Calculated properties

OFR2 predicts that Sr2In6Cd (space group #164) has a density of states within about 0.2 eV of the Fermi level of 0.428 states/eV per atom. r2SCAN+D3(BJ) predicts that C10H9NO2 (space group P21) (at 2 GPa) has a computed band gap of 2.86 eV. rMS-RPBEl predicts that PdTaF6 (space group #225) has a density of states within about 0.2 eV of the Fermi level of 1.075 states/eV per atom. PET-OMat-S (machine-learned potential) gives MnCoFe6Pt2Ni6 (space group #8) a volume of 12.0 Å³ per atom. HSE06+BSE predicts that YSCl (space group Pmmn) has a refractive index at 589 nm with excitons of 2.266. r2SCAN+rVV10 gives CO2 (carbon dioxide) (space group #15) a computed band gap of 7.04 eV. PET-MAD-S 1.6 (machine-learned potential) predicts that SrPd4O8 (space group R-3m) (+1.5% biaxial strain in the (0001) plane) has an energy relative to the unstrained cell of 5.266 meV/atom and a mean in-plane stress, positive in tension of 3.764 GPa. HISS predicts that CaCoGe (space group #62) (pressurized to 6 GPa) has a density of states within about 0.4 eV of the Fermi level of 0.394 states/eV per atom, a shear modulus (Hill average) of 56.59 GPa, a Young's modulus (Hill average) of 146.5 GPa, an enthalpy relative to the P4/nmm structure of 157.1 meV/atom, a Poisson's ratio (Hill average) of 0.294 and a longitudinal speed of sound in a polycrystal of 5.716 km/s. PBEsol predicts that 21H-silicon carbide (space group #156) (-2% biaxial strain parallel to (0001)) has an energy relative to the unstrained cell of 16.07 meV/atom and a mean in-plane stress, positive in tension of -12.93 GPa. r2SCAN gives Ta9Cu (space group #65) (pressurized to 1.5 GPa) a volume of 17.4 Å³ per atom. rSCAN predicts that Pd7Ge (space group Fm-3m) has a density of states within about 0.2 eV of the Fermi level of 1.237 states/eV per atom. PBEsol gives ScPt2Cd (space group P4/mmm) (at 20 GPa) a computed band gap of 0.00 eV. r2SCAN predicts that Sr4Hf3O10 (space group #139) has an electron effective mass of 0.51 electron masses. v2-sregTM predicts that MnCo2Al (space group #225) (-0.8% biaxial strain parallel to (110)) has a magnetic moment of 1.00 μB per atom. In the lab, unstrained MnCo2Al (L2_1 Heusler, Fm-3m) shows a saturation moment per atom of 1.01 μB. r2SCAN+rVV10 predicts that TiSe2 (titanium diselenide) (space group #166) (+0.8% biaxial strain parallel to (0001)) has a mean Fermi velocity of 3.367 10⁵ m/s. GLLB-SC gives Pb2Zn2S3Te (space group #38) a hole mass (harmonic mean over directions) of 0.634 m_e.